Computed values

Formula	Space group	System	Method	Theoretical bandgap [eV]	lab value
shandite-type Pb2Pd3S2	-	uniaxial [11-20] strain of +2%	PBEsol	0.00	-
cuprite-type Ag2O	-	+1.6% biaxial strain parallel to (001)	PBEsol	0.00	unstrained Ag2O (Pn-3m): band gap 1.2 eV
Al5P3As2	R3m	-	PBE	1.38	-
MoNbSe2Te2	P-6m2, no. 187	-	optB88-vdW	0.00	-